First-principles data

amorphous SiO2 with 4.1 OH/nm², reaction O-H* + HfCl4 → O-HfCl3* + HCl at a full inhibitor layer of tris(dimethylamino)(methyl)silane (bound by SiMe(NMe2)3 + H* → SiC5H15N2* + C2H7N; 1.4 per nm²), at a gas pressure of 10 Pa, in a 1.45 nm² simulation cell | transition-state theory on rev-vdW-DF2//r2SCAN+rVV10 (remark: not checked against measurements; one patch of a glass that a learned potential made; the slab has a lower form; with estimated vibrations) | Arrhenius activation energy for reaction from the adsorbed state (250 °C) 0.73 eV | log10[k(250 °C)/s⁻¹] for the adsorbed precursor state reacting 6.1 | log10 of the reactive sticking coefficient at 250 °C -5.6